Task: estimate the DFT (r2SCAN) result for an O atom (bonded to 2 In and 1 Ga; 3.92 Å from the defect) at interstitial H (charge -1; as H on metal; nearest metals In at 1.8 Å, Zn at 2.7 Å, Zn at 2.7 Å, Ga at 2.9 Å and Ga at 3.3 Å) in amorphous InGaZnO4 of low density (5.24 g/cm³) (remark: not checked against measurements; a learned potential made the glass; usually not the lowest form at this charge; without the cell's charged background, about 0.2 eV higher per unit of positive charge; with the core hole its sign may differ).
Answer: initial-state O 1s binding-energy shift (relative to its element's mean in the defect-free film) -0.25 eV and initial-state O 1s binding-energy shift (relative to the same atom without the defect) -0.35 eV

Task: estimate the RPBE//rev-vdW-DF2 result for CH₃CH(CH₂)NCHCNC(CH₂)CH₂* → CH₃CH(CH₂)NCHCNCCH₂* + CH₂* over Ni-terminated δ-Ni₂Si (100) (b < a < c) (remark: not checked against measurements).
Answer: reaction energy (each species adsorbed separately) 0.71 eV

Q: What does rev-vdW-DF2 give for Nb₃B₂ [P4/mbm, tetragonal]?
A: The shortest B-B distance is 1.848 Å, the shortest B-Nb distance is 2.453 Å and the shortest Nb-Nb distance is 2.810 Å.

Task: estimate the rev-vdW-DF2 result for the band of the C-H stretch of CH3 bonded to N (the 3rd highest in wavenumber of 4 such; one mode per cell) at the reacting site after the step N-H* + Hf(NEtMe)4 → N-Hf(NEtMe)3* + HNEtMe on (0001) surface of β-Si₃N₄ bearing 6.0 NH₂ and 6.0 NH per square nanometer (1.5 nm² surface cell) (remark: not checked against measurements; the product may have lower forms).
Answer: infrared intensity (per cell, field normal to the surface) 39 km/mol

Task: estimate the r2SCAN+rVV10 result for pseudomorphic W on Ti(0001) (3 monolayers) (remark: the slab's magnetism may be an artefact).
Answer: work function 4.63 eV, shortest distance from the first layer to substrate Ti 2.67 Å, magnitude of the top layer's Hirshfeld spin moment per atom 0.00 μB and top layer's d-band centre relative to the Fermi level 0.05 eV

Q: What does r2SCAN-D4//ωB97X-D3(BJ) give for Cl atom elimination from PtCl₄ upon gas-phase electron capture to leave the PtCl₃⁻ anion (remark: not checked against measurements)?
A: The thermochemical threshold energy at 0 K is -1.57 eV.

Q: What does B2GP-PLYP-D3(BJ)//ωB97X-D3(BJ) give for the gas-phase dissociative ionization e⁻ + InCl3(NMe3) → InCl3 + NMe3⁺ + 2 e⁻ (remark: not checked against measurements)?
A: The thermochemical threshold energy at 0 K is 9.38 eV.

Task: estimate the scalar-relativistic LDA result for an isolated pair of neutral Li and I atoms (lowest electronic state found, head-on collision, by centre-of-mass energy) (remark: not checked against measurements).
Answer: distance of closest approach (at 1 eV) 1.595 Å, distance of closest approach (at 3 eV) 1.512 Å, distance of closest approach (at 10 eV) 1.324 Å, distance of closest approach (at 30 eV) 1.058 Å, distance of closest approach (at 100 eV) 0.768 Å and distance of closest approach (at 300 eV) 0.545 Å

Task: estimate the HISS result for H interstitial in 1:1:2 (In:Ga:Zn) amorphous In-Ga-Zn oxide (averaged across sites) (remark: a learned potential made the glass; not checked against measurements; leaves out levels buried in the valence band, so may be too shallow; some of its traps are shallow in r2SCAN, and may ionise in a larger cell).
Answer: filled Kohn-Sham defect level relative to the conduction band minimum (charge -1, as a hydroxyl beside two trapped electrons) -1.24 eV

Task: estimate the RPBE result for Mo [Im3̄m, cubic] (shear plane (112), shear direction [1̄1̄1], remaining stresses zero).
Answer: true shear stress (at 19.2% shear strain) 14.7 GPa and true shear stress (at 21% shear strain) 14.1 GPa

Task: estimate the r2SCAN+rVV10 result for one In atom on free-standing monolayer 1H-MoS2 with a vacancy of one Mo and three of its S neighbours (cut from the upper face) (where it lands from above, in a periodic sheet of 77 atoms).
Answer: highest filled level relative to the vacuum (on the atom's side) -5.36 eV and lowest empty level relative to the vacuum (on the atom's side) -4.90 eV

Task: estimate the DFT (r2SCAN) result for an H atom (of a hydroxyl; nearest O at 0.976 and 1.97 Å; its O has Zn at 2.05 Å (which has 5 O), Zn at 2.11 Å (5 O), In at 2.23 Å (5 O)) at interstitial H (charge -1; as a hydroxyl; nearest metals Zn at 2.5 Å, Zn at 2.6 Å, Ga at 2.7 Å, In at 2.8 Å and Ga at 3.0 Å) in amorphous 2:1:1 indium-gallium-zinc oxide (remark: such values missed their lab check, which had only other elements; a learned potential made the glass; the structure isn't a minimum in HSE06; metals trap two of the electrons, and in HSE06 such forms are almost never as stable as charge +1; includes a lasting rearrangement of the glass).
Answer: quadrupole coupling C_Q of ²H 0.261 MHz and field-gradient asymmetry η 0.01

Task: estimate the transition-state theory on rev-vdW-DF2//r2SCAN+rVV10 result for the reaction SiHCl3 → SiHCl2* + Cl* on bare Si(100), with buckled dimers (p(2×2)) (1.18 nm² cell, gas at 10 Pa) (remark: this method missed its lab check on sticking probabilities; a lower path may exist).
Answer: Arrhenius activation energy of the reaction from the adsorbed state (250 °C) 0.19 eV, log10 of the rate constant of the reaction from the adsorbed state in s⁻¹ (250 °C) 10.0, log10 of the reverse rate constant in s⁻¹ (250 °C) -7.4 and log10 of the reaction probability per collision (250 °C) -2.7

Q: What does r2SCAN+rVV10 give for P21/c ZrO₂ with 6.25% of the cations replaced by Al and 6.25% by Ta (Zr₂₈Al₂Ta₂O₆₄ SQS supercell, one configuration, matched to the polar phase's (001) plane at +2% biaxial strain, own lowest-energy orientation) (remark: not checked against measurements)?
A: The shortest edge of the pseudocubic cell is 5.108 Å, the middle edge of the pseudocubic cell is 5.120 Å and the longest edge of the pseudocubic cell is 5.378 Å.

Task: estimate the r2SCAN with HSE06 band edges result for a N interstitial in c-BP (remark: a lower state may be missing; such peaks were too low in GaN).
Answer: emission peak if radiative (hole capture at charge -1) 0.85 eV

Q: What does ωB97M-V//ωB97X-D3(BJ) give for the gas-phase dissociative ionization e⁻ + MoO2(acac) → MoO2 + acac⁺ (rearranged) + 2 e⁻ (acac: acetylacetonato) (remark: not checked against measurements)?
A: The thermochemical threshold energy at 0 K is 13.51 eV.

Task: estimate the DFT (r2SCAN) result for a Zn atom (bonded to 5 O at 2.03 to 2.13 Å) in amorphous In-Ga-Zn oxide (In:Ga:Zn = 4:2:3) (defect-free, quenched sample 2) (remark: such values missed their lab check; a learned potential made the glass).
Answer: quadrupole coupling C_Q of ⁶⁷Zn 6.3 MHz and field-gradient asymmetry η 0.87

Task: estimate the DFT (r2SCAN) result for Ti_i in amorphous Ta₅₀Si₂₀N₃₀ (largest interstitial voids as initial sites, relaxed, arithmetic mean over sites) (remark: not checked against measurements; a learned potential made the glass).
Answer: solution energy (against bulk Ti) -1.13 eV

Task: estimate the ωB97M-V//ωB97X-D3(BJ) result for the gas-phase dissociative ionization e⁻ + Zn(OH)(Me-amd) → Zn(Me-amd) + OH⁺ + 2 e⁻ (Me-amd: N,N'-dimethylacetamidinato) (remark: not checked against measurements).
Answer: thermochemical threshold energy at 0 K 17.24 eV

Task: estimate the r2SCAN+rVV10 result for CH₄ on the monoclinic HfO₂(1̄11) facet, hydroxylated with 2.3 terminal and 2.3 bridging OH per nm² and carrying 2.3 H₂O per nm² (not dissociated, surface concentration 0.76E14 cm-2).
Answer: net Bader charge on the adsorbate 0.00 e and vacuum level shift on adsorption -0.09 eV

Task: estimate the harmonic transition-state theory on rev-vdW-DF2 result for the reaction Al(dmap)(CH3)* → Al(dmap)* + CH3* on Ni(111) (dmap: 1-dimethylamino-2-propoxide) (remark: this method missed its lab check on barriers).
Answer: log10 of the forward rate constant in s⁻¹ (200 °C) 9.2, log10 of the forward rate constant in s⁻¹ (300 °C) 9.8, log10 of the forward rate constant in s⁻¹ (400 °C) 10.2 and log10 of the backward rate constant in s⁻¹ (300 °C, per site at unit coverages) 7.0

Q: What does harmonic transition-state theory on rev-vdW-DF2 give for RhF* → Rh* + F* on I-precovered Rh(111) (4.0 I/nm²) (supercell area of 1.01 nm²) (remark: this method missed its lab check on clean surfaces' barriers; the saddle has no imaginary mode on a rigid slab)?
A: The log10 of the forward rate constant in s⁻¹ (200 °C) is 7.0, the log10 of the forward rate constant in s⁻¹ (300 °C) is 7.9, the log10 of the forward rate constant in s⁻¹ (400 °C) is 8.5 and the log10 of the backward rate constant in s⁻¹ (300 °C, per site at unit coverages) is 10.1.

Q: What does r2SCAN+rVV10 on rev-vdW-DF2 geometries give for an ordered monolayer of the thiol C12H26S (R-SH → RS* + ½ H2, R = dodecyl) on clean silver (111) surface (5.56 molecules/nm², 2 per cell) (remark: not checked against measurements; without the metal adatoms that real thiolates bind)?
A: The reaction energy per molecule (from the uncoated surface and the gas, negative if favourable) is -1.78 eV.

Task: estimate the LAK on r2SCAN geometries result for an O atom (bonded to 3 Zn at 1.90 to 1.94 Å) (the higher in coupling of 2 such) in amorphous Ga-Zn-O with Ga:Zn = 1:5 (no defects, quench #1) (remark: such values missed their lab check; a learned potential made the glass).
Answer: quadrupole coupling C_Q of ¹⁷O 4.32 MHz